We ran MACE-MPA-0 (machine-learned potential) on the Fe-Co-Ni compound FeCoNi6 (Cmcm, no. 63) ((010) biaxial strain, ε = +0.5%) and found that its strain energy Es is 0.486 meV per atom and its average in-plane normal stress (+ tensile, − compressive) is 1.388 GPa.

We ran r2SCAN on silver gold gallium selenide (AgAuGa2Se4) (I-4, no. 82) (uniaxial strain ∥ [100]: +2.25%, transverse dimensions constant) and found that its strain energy Es is 2.975 meV per atom and its σ_uniaxial (tensile > 0) is 1.775 GPa.